DFT results

Calculations on the (010) surface of CuCdVO4 in Cmcm (ending in 2 O over Cu, from the bulk band edges) with hybrid DFT (HSE06) yield an electron affinity of 4.06 eV.
With r2SCAN with HSE06 band edges, we obtain for a carbon dopant on a nitrogen site in ZnBeGe2N4 in I-4 (remark: further charges may be stable) a unpaired electrons (charge 0) of 1 and a unpaired electrons (charge -1) of 0.00.
Calculations on antisite selenium on the sulfur sublattice in Zn3SeS2 in Cc (Wyckoff 4a (0.39, 0.25, 0.63), at the chemical potential limit that most favors the defect) with r2SCAN with HSE06 band edges yield a formation energy with Fermi level at valence band top (charge 0) of -0.01 eV.
With r2SCAN with HSE06 band edges, we obtain for Sm vacancy in SmOF in R-3m (in the growth that favours it most) a formation energy with Fermi level in mid gap of 1.98 eV.